Simulation summary

Calculations on Mo2CoPdSi2 (space group R-3m) with DFT-r2SCAN (remark: doubtful: it includes the strain energy of another functional's geometry) yield an E_form of 0.4 eV atom⁻¹. Calculations on NbRuSe₄ (space group P6̄m2) with rev-vdW-DF2 yield a density of electronic states g(E) within roughly 0.2 eV on either side of the Fermi level of 0.812 states/eV per atom. With DFT-r2SCAN, we obtain for VSiC₂ (space group P3m1) (FM spin arrangement) an E_form of 0.0 eV atom⁻¹. Calculations on Al7PAs6 (space group R3) with GFN1-xTB (tight binding) yield a lowest zone-center optical phonon frequency (negative if imaginary) of 76.50 cm-1. Calculations on a free-standing 2D crystal of Al₂SeS (in the Ga₂SeS lattice) with HSE06@PBE yield a calculated E_gap of 2.8 eV. With DFT-HSE06, we obtain for HfCrCuSe₄ (space group P2/m) (+2% uniaxial deformation along [001], cell otherwise fixed) a magnetic moment of 0.4 Bohr magnetons per atom. Calculations on Al₂Ga₂N₃Sb (space group Pm) ((001) in-plane biaxial strain of -0.75%) with DFT-r2SCAN yield a density of electronic states g(E) within roughly 0.2 eV on either side of the Fermi level of 0.085 states/eV per atom. With RPBE, we obtain for Fe6CuSn4 (space group R-3m) a magnetic moment of 1.2 Bohr magnetons per atom. With r2SCAN+D3(BJ), we obtain for Al₄NbMo (space group P2) a density of electronic states g(E) within roughly 0.4 eV on either side of the Fermi level of 0.677 states/eV per atom. With DFT-PBEsol, we obtain for Sn₂Si₃ (space group Imm2) ((100) in-plane biaxial strain of -1%) a density of electronic states g(E) within roughly 0.2 eV on either side of the Fermi level of 0.048 states/eV per atom, a strain energy E_s of 2.254 meV atom⁻¹ and a mean in-plane stress (negative in compression) of -1.458 GPa. With PET-MAD-S 1.6 (machine-learned potential), we obtain for wurtzite InSb (space group P63mc) a lowest zone-center optical phonon frequency (negative if imaginary) of 34.63 cm-1. With DFT-PBEsol, we obtain for TaTiRu2 (space group P4/mmm) (+3% biaxial strain in the (100) plane) a cell length c of 6.442 Å, a calculated density of 11.71 g/cm3, an average nearest-neighbour interatomic distance of 2.692 Å, a shortest Ti–neighbor distance in the first coordination shell of 2.674 Å, a d_max from Ti to its first coordination shell of 2.674 Å and an out-of-plane strain normal to (100) of -2.468 %.